Simulation summary

formula & space group & functional & remark & mh* (harmonic average over directions) [m_e] \\
\hline
C10H8BrNO2S & P-1 & HISS & doubtful & 2.683 \\